Calculated properties

| compound | symmetry | system | theory | remark | result |
|---|---|---|---|---|---|
| V4CuTe8 | F-43m | - | PBEsol | - | C44 23.22 GPa; maximum site-projected spin moment 1.510 μB; Poisson's ratio νH in the Hill approximation 0.318; longitudinal sound speed in the polycrystalline material 3.631 km s⁻¹; isotropic aggregate VS 1.877 km s⁻¹; elastic-constant Debye temperature TD 217.6 K |
| cubic Zn2AuZr(1 1 0) surface | F-43m, No. 216 | 6.8 Å thick film | HSE06 | - | density of electronic states g(E) within roughly 0.2 eV on either side of the Fermi level 0.450 states/eV per atom |
| hexagonal perovskite Ta4Ba5O15 | - | Sn substituting for Ta (3-fold site), 1 of 4 replaced | optB86b-vdW | doubtful: it includes the strain energy of another functional's geometry | ΔE_sub 6.96 eV |
| tetragonal SnZnTl2Se4(1 0 0) surface | I-42m, No. 121 | 12.0 Å thick film | HSE06 | - | EA 4.85 eV |